Formula & Space group & Method & Result \\
\hline
Hf3Ga5 & Cmcm & DFT (r2SCAN) & number of electrons in occupied 5d states per Hf atom 3.2; E$_{F}$-referenced center of mass of the occupied Hf 5d partial DOS -2.45 eV; number of electrons in occupied 4s states per Ga atom 1.0; E$_{F}$-referenced center of mass of the occupied Ga 4s partial DOS -7.12 eV; number of electrons in occupied 4p states per Ga atom 2.2; E$_{F}$-referenced center of mass of the occupied Ga 4p partial DOS -3.76 eV \\
Bi$_{4}$Cu$_{3}$V$_{2}$O$_{14}$ & P-1 & DFT (r2SCAN) & number of electrons in occupied 6s states per Bi atom 1.8; VBM-referenced center of mass of the occupied Bi 6s partial DOS -8.91 eV; number of electrons in occupied 6p states per Bi atom 1.3; VBM-referenced center of mass of the occupied Bi 6p partial DOS -4.26 eV; number of electrons in occupied 3d states per Cu atom 9.2; VBM-referenced center of mass of the occupied Cu 3d partial DOS -2.36 eV \\
Hf$_{2}$ZrPtAu$_{2}$Al$_{3}$ & Amm2 & DFT (r2SCAN) & number of electrons in occupied 5d states per Au atom 9.4; E$_{F}$-referenced center of mass of the occupied Au 5d partial DOS -5.85 eV; number of electrons in occupied 3p states per Al atom 2.5; E$_{F}$-referenced center of mass of the occupied Al 3p partial DOS -3.51 eV \\
SrCaBiAmO$_{6}$ & P-1 & DFT (r2SCAN) & number of electrons in occupied 6s states per Bi atom 1.7; VBM-referenced center of mass of the occupied Bi 6s partial DOS -8.40 eV; number of electrons in occupied 6p states per Bi atom 1.3; VBM-referenced center of mass of the occupied Bi 6p partial DOS -4.28 eV; number of electrons in occupied 6d states per Am atom 1.5; VBM-referenced center of mass of the occupied Am 6d partial DOS -3.56 eV \\